thermal ALD of CoSi with an Co[iPrNC(CH3)NiPr]2 half-cycle followed by a SiH2I2 half-cycle on Co/Si-terminated CoSi(100) (doses: 10 Pa for 2 s then 100 Pa for 10 s, with 5 s purges, iPr-amd: N,N'-diisopropylacetamidinate) was studied in a mean-field microkinetic model on rev-vdW-DF2 (worse than guessing on published processes) (remark: this model missed its lab check; growth from the precursor alone may be false; the precursor already loosens a ligand as it lands; the model has no sink for the precursor's carbon, so any that stays limits growth; some by-products' volatility is assumed; no growth of CoSi, with solid C favoured; that may be false, as this functional puts deposition too far uphill), where its net Co growth per cycle (300 °C) equals 0.13 atoms/nm² and its net Si growth per cycle (300 °C) equals 0.26 atoms/nm².

Within HSE06 ΔSCF on r²SCAN geometries, a defect pair of the O vacancy and a P dopant on a Si site in hafnon (hafnium(IV) silicate) (charge +1, atom: Hf with 7 O at 2.04 to 2.25 Å, 2.2 Å from the defect) (remark: such values missed their lab check, which had only other elements; the frozen core may make Hf's shifts 10 to 20% too large) is found to have a core-level Hf 4f binding-energy shift (relative to the perfect crystal) of 0.51 eV.

Within PBEsol on HSE06 geometries, O on N's site next to Ti on Al's site in wurtzite AlN (space group P63mc) (charge +1, spin 1/2, about Cs symmetry, nucleus: Ti with 3 N at 1.94 to 2.07 Å and 1 O at 2.10 Å, part of the defect and with the most spin) is found to have a net spin on the atom (in its Voronoi cell) of 0.820 electrons.

Within r2SCAN meta-GGA, a defect pair of a Si dopant on an In site and a Ge dopant on an In site in bixbyite diindium trioxide (space group Ia-3, no. 206) (charge +2, C1 symmetry, local vibrational mode: the 3rd highest of 5 found about its light atoms) (remark: its lab check passed, but had no case like this) is found to have a harmonic wavenumber of 737 cm-1, a harmonic wavenumber (³⁰Si in place of ²⁸Si at the defect's Si) of 726 cm-1 and a harmonic wavenumber (¹⁸O in place of ¹⁶O at an O 1.70 Å from the defect's Si) of 729 cm-1.

Within r²SCAN+rVV10 on rev-vdW-DF2 geometries, an ordered monolayer of the thiol C18H38S (R-SH → RS* + ½ H2, R = octadecyl) on clean Ta(110) (3.72 molecules per nm², 2 per cell) (remark: not checked against measurements) is found to have a reaction energy per molecule (from the uncoated surface and the gas, negative if favourable) of -4.63 eV and a work function of the uncoated surface of 5.01 eV.

Within r2SCAN meta-GGA, an In atom (bonded to 5 O; to 6 O without the defect; 2.60 Å from the defect) at an O vacancy with one H 3.4 Å away (charge -1; as H on metal; the missing O was bonded to 2 In, 1 Ga and 1 Zn; the metals nearest to the vacant site are In at 1.5 Å, In at 1.8 Å, In at 2.6 Å, In at 2.8 Å and Ga at 3.4 Å) in amorphous phase of In-Ga-Zn-O with 2:3:1 cation stoichiometry (remark: such values missed their lab check, which had only other elements; a learned potential made the glass; metals trap two of the electrons, and in HSE06 such forms are almost never as stable as charge +1) is found to have a quadrupole coupling C_Q of ¹¹⁵In of 170 MHz and a field-gradient asymmetry η of 0.85.

Within r2SCAN meta-GGA, interstitial Y in amorphous NbN (relaxed from the largest voids, mean over sites) (remark: a learned potential made the glass) is found to have a Bader charge of Y (at rest) of 1.80 e, a Bader volume of Y (at rest) of 12.8 Å³, a magnetic moment of Y (at rest) of 0 μB and a distance from Y to its nearest atom (at rest) of 2.27 Å.

The reaction HCl(g) → HCl(surface, split or whole) on originally adsorbate-free amorphous Al2O3 following an uptake of 7.2 HCl per nm² (1.11 nm² cell) was studied in HSE06//r²SCAN+rVV10 (remark: not checked against measurements; a rebuilt layer, which a real surface needn't reach; one patch of a glass that a learned potential made), where its mean reaction energy (from 5.4 per nm² up to this coverage) equals -0.96 eV.

Within HSE06-D3(BJ)//r²SCAN+rVV10, the etch step Cl2(g) → Cl (on 1 Hf and 1 O) + Cl (on 2 Hf), with the surface's Hf-O formed, and Hf-O parted (Cl2 breaking its Cl-Cl bond) on HfO2(001) (monoclinic phase, bare surface) (1.06 nm² cell) (remark: not checked against measurements; a barrierless path may exist; a higher saddle may lie on the way; the saddle covers only a later part of the step; the saddle covers only part of the step; the saddle may be that of another motion; the surface is metastable, as it has a lower form) is found to have a reverse barrier of 0.44 eV.

Within ωB97M(2) with measured sublimation enthalpies, the overall reaction Mo(PF3)6(g) + O2(g) = Mo(s) + 2POF3(g) + 4PF3(g) (remark: the same calculation in ωB97M-V missed its lab check) is found to have a reaction enthalpy at 298 K of -2.90 eV.

wurtzite ZnO with Ca on 41.7% of the cation sites (stress-free, one quasi-random Zn28Ca20O48 cell, uniform polarization reversal through the layered hexagonal structure) was studied in HSE06 on r²SCAN+rVV10 geometries, where its calculated band gap (at the transition state) equals 3.31 eV.

Within DFT (PBEsol), the band of the W-O stretch of O bonded to Ga and W (mixed with the Ga-O stretch of O bonded to Ga and W; one mode per cell) at the reacting site before the step O-H* + O-WF5* → (O)2WF4* + HF (earlier: WF6 binds at O-H and loses F as HF) on a-InGaZnO4 terminated by OH at an areal density of 6.9 nm⁻² (1.2 nm² cell) (remark: such values missed their lab check in r2SCAN+rVV10; one small patch, and a learned potential made the glass) is found to have a harmonic wavenumber of 850 cm-1.

Within PBE0-D3(BJ)/SMD//B3LYP-D4, the aqueous cleavage of the Zn-O bond of Zn(OH)(H2O)2-OGa(OH)2(H2O) (a cluster model of an oxide of In, Ga, Zn or Sn, such as IGZO or ITO) by HF2⁻ (3 further explicit waters, etchant at 1 mol/L, a path on which the metal first binds the new group) (remark: this method missed its lab check; includes the metal's uptake of water; the metal may hold too few waters; forms with a further bridge, which can be much lower, were left out) is found to have a Gibbs energy of the reactant complex relative to the separated reactants (25 °C) of -11.9 kJ/mol, a Gibbs energy of the first transition state relative to the separated reactants (Zn-F forms, 25 °C) of 2.9 kJ/mol, a Gibbs energy of the first intermediate relative to the separated reactants (with the bond whole and a new group other than water on the metal, 25 °C) of -17.9 kJ/mol and a Gibbs energy of the second transition state relative to the separated reactants (Zn-F forms, 25 °C) of -4.9 kJ/mol.

Within HSE06 hybrid DFT, a defect pair of interstitial K and a Zr dopant on a Si site in α-quartz silicon(IV) oxide (charge 0, spin 1/2, about C1 symmetry, nucleus: Si with 4 O at 1.58 to 1.63 Å, 3.23 Å from the atom with the most spin) (remark: this charge is never the stable one; the isotropic part lacks core polarization) is found to have a principal ²⁹Si hyperfine value (smallest in size) of -4.16 MHz, a principal ²⁹Si hyperfine value (middle in size) of -4.80 MHz and a principal ²⁹Si hyperfine value (largest in size) of -6.24 MHz.

Within ωB97X-D3(BJ), the gas-phase reaction Co(CH2CHCH2)(CO)3 + H2O2 → Co(OOH)(CO)3 + CH3CHCH2 is found to have an activation entropy at 298 K and 1 bar (from separated reactants, triplet path) of -118.9 J/(mol K) and a zero-point contribution to the activation enthalpy (from separated reactants, triplet path) of -20.7 kJ/mol.

Within RPBE, diffusion of the interstitial H along the (211) twin boundary in C11b MoSi2 (remark: not checked against measurements) is found to have a segregation energy from the same defect in bulk MoSi2 (negative if bound) of -0.68 eV.

An O atom (bonded to 3 In and 1 Ga; 3.78 Å from the defect) at an O vacancy holding two H (charge 0; as two H on metals; the missing O was bonded to 1 In and 2 Ga; nearest metals Ga at 2.0 Å, Ga at 2.1 Å, In at 2.4 Å, In at 2.9 Å and Ga at 3.6 Å) in amorphous oxide of In and Ga in the atomic ratio 2:1 was studied in r2SCAN meta-GGA (remark: not checked against measurements; a learned potential made the glass; with the core hole its sign may differ), where its initial-state O 1s binding-energy shift (relative to its element's mean in the defect-free film) equals -0.34 eV and its initial-state O 1s binding-energy shift (relative to the same atom without the defect) equals 0.04 eV.

Within r2SCAN meta-GGA, a Zn atom (with a share of the trapped electrons; neighbours O at 1.91, 2.00 and 2.35 Å; nearest metal Zn at 2.31 Å; 2.58 Å from the defect) at interstitial H (charge -1; as a hydroxyl; nearest metals Ga at 2.5 Å, Zn at 2.5 Å, Zn at 2.5 Å, Zn at 2.6 Å and Ga at 2.7 Å) in amorphous oxide of Ga and Zn in the atomic ratio 2:1 (remark: not checked against measurements; a learned potential made the glass; metals trap two of the electrons; includes a lasting rearrangement of the glass; without the cell's charged background, about 0.2 eV higher per unit of positive charge; with the core hole its sign may differ) is found to have an initial-state Zn 1s binding-energy shift (relative to its element's mean in the defect-free film) of 0.13 eV and an initial-state Zn 1s binding-energy shift (relative to the same atom without the defect) of 0.18 eV.

An O atom (bonded to 2 In and 1 Ga; 3.32 Å from the defect) at an O vacancy with one H 2.8 Å away (charge -1; as H on metal; the missing O was bonded to 1 In, 1 Ga and 2 Zn; the metals nearest to the vacant site are Ga at 1.5 Å, In at 1.8 Å, Zn at 2.7 Å, Zn at 2.9 Å and Zn at 3.0 Å) in amorphous In-Ga-Zn oxide (In:Ga:Zn = 3:1:2) was studied in r2SCAN meta-GGA (remark: such values missed their lab check; a learned potential made the glass; it may ionize in a larger cell; metals trap two of the electrons, and in HSE06 such forms are almost never as stable as charge +1), where its quadrupole coupling C_Q of ¹⁷O equals 5.71 MHz and its field-gradient asymmetry η equals 0.09.

Interstitial Pd in Ti2CN (space group I4_1/amd, no. 141) (an ordered alloy) was studied in RPBE on r²SCAN geometries (remark: not checked against measurements; it pushes an atom of N off its site), where its solution energy (against bulk Pd) equals 7.55 eV.

Within DFT (PBEsol), Ge segregated at the Σ3 (112)[1-10] symmetric tilt grain boundary in fcc Ir (one solute atom per 0.72 nm²) (remark: only its sign in r2SCAN was checked against measurements) is found to have a Rice-Wang change in the work of separation per solute atom (negative if embrittling) (solute at its most stable site on either fracture surface) of -2.00 eV.

Within DD-r²SCAN, Cr on Ti's site in rutile TiO2 (space group P42/mnm) (net spin 1 μB at charge +1 and 2 μB at charge 0) (remark: a lower electronic state was found; depends on the cell's size; such values missed their lab check) is found to have a relaxation energy (charge +1, from the geometry of charge 0) of 0.96 eV, a Huang Rhys factor (charge +1, from the geometry of charge 0) of 29, an effective phonon energy (charge +1, along the +1/0 configuration coordinate) of 27 meV, a relaxation energy (charge 0, from the geometry of charge +1) of 1.05 eV, a Huang Rhys factor (charge 0, from the geometry of charge +1) of 36 and an effective phonon energy (charge 0, along the +1/0 configuration coordinate) of 24 meV.

Sr on Hf's site next to Ta on Hf's site in HfZrO4 (space group Pc) (polar orthorhombic phase, Hf and Zr in alternate (001) planes, charge 0, spin 1/2, about C1 symmetry) was studied in PBEsol on HSE06 geometries (remark: this charge is never the stable one), where its net spin on all the Hf atoms equals -0.01 electrons, its net spin on all the O atoms equals 0.99 electrons, its net spin on all the Sr atoms equals 0.02 electrons, its net spin on all the Ta atoms equals 0.00 electrons and its net spin on all the Zr atoms equals 0.00 electrons.

Within r²SCAN+rVV10//rev-vdW-DF2, Al(CH3)2 adsorbed on Al-terminated RuAl(100) precovered with 2.5 ethylcyclopentadienyl (EtCp) per nm² (1.61 nm² cell) (remark: the same calculation in rev-vdW-DF2 missed its lab check on clean surfaces; the layer rearranges into a higher form than its reference, and a lower one may exist; an adsorbed state may be short-lived; the search may have missed a lower arrangement of the layer) is found to have a formation energy (against Al(s), CH4(g) and H2(g)) of 1.40 eV.